When Rh2Mg4Sr3Na in Pm, #6 (wavelength: 633, thickness: 10) is calculated with r2SCAN, from the optical spectrum, the plasma frequency of the Drude term is 3.19 eV.
We ran PBE, from the optical spectrum on Al2Zr3C4 in R-3m, #166 (wavelength: 633, thickness: 10) and found that its plasma frequency of the Drude term is 3.67 eV.
We ran r2SCAN, from the optical spectrum on RaPt2 in Fd-3m and found that its plasma frequency of the Drude term is 3.10 eV.
We ran r2SCAN, from the optical spectrum on NiNaGe in P4/nmm, #129 (wavelength: 633, thickness: 10) and found that its plasma frequency of the Drude term is 4.64 eV.
We ran r2SCAN+rVV10, from the optical spectrum on NbTaCCl2 in R3m, #160 and found that its plasma frequency of the Drude term is 2.64 eV.
We ran r2SCAN+rVV10, from the optical spectrum on NiSrSi in Pnma, #62 and found that its plasma frequency of the Drude term is 2.39 eV.
We ran r2SCAN+D4, from the optical spectrum on HfTe in P4/nmm, #129 (wavelength: 633, thickness: 10) and found that its plasma frequency of the Drude term is 2.60 eV.
We ran r2SCAN+rVV10, from the optical spectrum on NbPd2 in Immm and found that its plasma frequency of the Drude term is 6.08 eV.